crystal; symmetry; system; functional; result
BaPd2SnSb; P2_1/m, no. 11; (010) face, thickness t = 9.3 Å; r2SCAN+SOC; theoretical band gap 0.00 eV
TaNbAsP; Cc; Pb substituting for As (site 1 of 2), 1 in 8; r2SCAN; theoretical HOMO-LUMO energy gap ΔE_HL 0.000 eV